When Ca₃MgCuAg [No. 139] is calculated with BEEF-vdW, the electronic DOS in a window of about ±0.4 eV centered on the Fermi energy is 0.757 states/eV per atom and the Ca₃MgAg₂–Ca₃MgCu₂ mixing energy (P4/mmm endmembers as reference) is 7.025 meV per atom.

When BaCdOPo [No. 186] (+2.25% (10-10) biaxial strain, out-of-plane dimension fixed) is calculated with r2SCAN+D3(BJ)-ATM (remark: doubtful), the orientationally averaged electronic relative permittivity εr,∞ is 6.426 and the n_avg (long-wavelength limit, mean over directions) is 2.535.

When BaCa₂SeO₆ [No. 148] is calculated with r2SCAN (remark: doubtful), the directionally averaged hole effective mass (harmonic mean) is 3.127 m₀.

When SrCdCu₄O₆ [No. 25] (+3.6% (001) biaxial strain, out-of-plane dimension fixed) is calculated with PBEsol (remark: without LO-TO splitting), the highest-frequency Γ mode without LO–TO splitting is 587 cm-1.